Computed values

- K2AgIrBr6 [R-3]: r2SCAN+rVV10 energy separation ΔE to the next valence band 0.08 eV
- Ta3Nb2W [Imma]: DFT-r2SCAN optical absorption per unit volume of a small spherical particle in water between 400 and 700 nm 14 μm²/μm³, optical absorption per unit volume of a small spherical particle in water between 700 and 1350 nm 5.1 μm²/μm³